formula  symmetry  method  reflectivity at 450 nm [%]  reflectivity at 550 nm [%]  reflectivity at 633 nm [%]  reflectivity at 650 nm [%]
LaYInSn  Amm2, #38  r2SCAN  45  48  47  47
FePdAu  I4mm, #107  r2SCAN  55  59  60  61
Ca2ZnGe3  Pmm2, #25  r2SCAN  51  40  34  34
MgZn6Ga2  Immm, #71  r2SCAN  83  85  86  86
Y5Bi4Se  I4/m, #87  r2SCAN+rVV10  39  40  39  39
CaRu2AsP  I4mm  r2SCAN  43  47  45  44
La3HfPd12  P4/mmm, #123  r2SCAN  52  56  52  51
Ca2PdAuAs2  P-6m2, #187  r2SCAN  39  41  37  36